Calculated properties

1. Li2Pb2Se3 (space group C2/m): DFT (PBEsol) (remark: doubtful) static dielectric constant 39.0
2. LiH (space group R3m): DFT (PBEsol) static dielectric constant 12.9 [expt.: LiH (Fm-3m): static permittivity 13.2 (298 K, lithium-6 isotope)]
3. elpasolite Cs2NaInBr6: DFT (r2SCAN) static dielectric constant 8.3
4. MgZn4Te4S (space group I-4): DFT (PBEsol) static dielectric constant 10.7
5. LuBrI2 (space group P21/m), cell parameters taken from LaBrI2: DFT (r2SCAN) static dielectric constant 18.0
6. cubic BAs (space group F-43m), at 12 GPa: AM05 static dielectric constant 9.8
7. alpha-CaF2, uniaxial strain ε = +2% along [110]: DFT (PBEsol) static dielectric constant 8.3 [expt.: unstrained CaF2 (Fm-3m): static permittivity 6.76 (at 0.1 MHz)]
8. chalcopyrite MgSiP2 (space group I-42d), uniaxial strain ε = -1% along [110]: DFT (PBEsol) (remark: doubtful) static dielectric constant 11.3
9. Sr2SnO2Se2 (space group C2/m): DFT (r2SCAN) static dielectric constant 17.4
10. chalcopyrite CuBSe2 (space group I-42d), +1.5% biaxial strain in the (001) plane, other dimensions held: DFT (PBEsol) static dielectric constant 11.0
11. MgZnSe2 (space group Cm): DFT (r2SCAN) static dielectric constant 8.0
12. InScAl3N5 (space group R3m), uniaxial strain ε = -1.2% along [0001]: DFT (r2SCAN) static dielectric constant 10.0
13. Ag4TiTe2S2 (space group C2): DFT (PBEsol) static dielectric constant 11.3
14. Mg4BiPN6 (space group Cm): DFT (PBEsol) static dielectric constant 10.8
15. Ca2LaNbO6 (space group R3): DFT (PBEsol) static dielectric constant 21.8 [expt.: Ca(La0.5Nb0.5)O3 (alloy, perovskite, P21/c): static permittivity 23 (ceramic, microwave frequency)]
16. Zn4SiGe3N8 (space group P1): DFT (PBEsol) static dielectric constant 10.4